Compound, Symmetry, Method, Polycrystalline shear modulus in the Voigt-Reuss-Hill approximation [GPa], Polycrystalline Young's modulus (Hill) [GPa], Elastic constant C11 [GPa], Elastic constant C12 [GPa], Elastic constant C13 [GPa], Elastic constant C33 [GPa]
PdPtSi, P4/nmm, MACE-MPA-0 (machine-learned potential), 27.78, 79.29, 210.0, 163.0, 146.0, 317.8